Calculated properties

| formula | space group | case | theory | remark | E_vac − E_VBM [eV] |
|---|---|---|---|---|---|
| Ge₂PdSe₂Te₂ | R3̄m | (0001) surface plane | DFT-r2SCAN | - | 5.13 |
| Be2SiO4 | I-42d | (110) surface | DFT-r2SCAN | - | 8.90 |
| CaMgSi | Pnma | (100) surface plane | DFT-r2SCAN | - | 2.07 |
| LiO₃Pa | Cmcm | (010) surface plane | r2SCAN+rVV10 | - | 4.98 |
| As₂Rb₃Y | Ibam | (100) surface plane | r2SCAN+rVV10 | - | 1.92 |
| AcPaO4 | R-3m | (01-12) surface | r2SCAN+rVV10 | - | 5.84 |
| Nd2MgN2Se | P63/mmc | (10-12) surface | DFT-r2SCAN | 4f levels left out | 3.85 |
| vacancy-ordered double perovskite Cl₆K₂Ti | - | (111) surface plane | r2SCAN+rVV10 | - | 7.03 |
| HfS₂ | P6₃/mmc | (0001) surface plane | r2SCAN+rVV10 | - | 6.94 |
| CePH | P63/mmc | (10-10) surface | r2SCAN+rVV10 | - | 4.49 |
| Te₂Th | Pnma | (100) surface plane | r2SCAN+rVV10 | - | 5.61 |
| delafossite CuAlO2 | R-3m | (01-12) surface | DFT-r2SCAN | - | 4.76 |
| YCuSe2 | P2/m | (001) surface | r2SCAN+rVV10 | - | 5.29 |
| cubic MgO₂ | - | (100) surface plane | DFT-r2SCAN | - | 5.91 |
| CaNaP | F4̄3m | (110) surface plane | r2SCAN+rVV10 | - | 3.99 |
| MoN₂ | I4̄2d | (101) surface plane | r2SCAN+rVV10 | - | 7.79 |
| CaAcTeI3 | P21/m | (001) surface | r2SCAN+rVV10 | - | 6.08 |
| double perovskite Ba2MgWO6 | Fm-3m | (110) surface | DFT-r2SCAN | - | 5.74 |
| N₂NaTa | R3̄m | (101̄4) surface plane | DFT-r2SCAN | - | 4.22 |
| C₂Gd₂ISc | P3̄m1 | (0001) surface plane | DFT-r2SCAN | - | 4.88 |
| KMgP | P4/nmm | (001) surface plane | r2SCAN+rVV10 | - | 2.06 |
| Cs2Mg2(SO4)3 | P213 | (100) surface | DFT-r2SCAN | - | 5.99 |
| CO₂Ti₂ | P3̄m1 | (0001) surface plane | r2SCAN+rVV10 | - | 5.96 |
| O₃Sr₂ | C2/m | (101̄) surface plane | r2SCAN+rVV10 | - | 4.38 |
| NbOBrF2 | P21 | (001) surface | r2SCAN+rVV10 | - | 8.07 |
| Al₂S₂Se₂Zn | P4̄m2 | (001) surface plane | r2SCAN+rVV10 | - | 6.75 |
| LiAlO2 | I-42d | (110) surface | DFT-r2SCAN | - | 6.42 |
| O₂TeY₂ | I4/mmm | (001) surface plane | r2SCAN+rVV10 | - | 6.18 |
| YTeBr | Pmmn | (001) surface | r2SCAN+D4 | - | 5.75 |
| Br₆CaCuY | C2 | (001) surface plane | r2SCAN+rVV10 | - | 5.94 |
| Ta2O3F4 | Cmcm | (100) surface | r2SCAN+rVV10 | - | 9.74 |
| Li12Te5I2 | R-3m | (0001) surface | r2SCAN+rVV10 | - | 5.96 |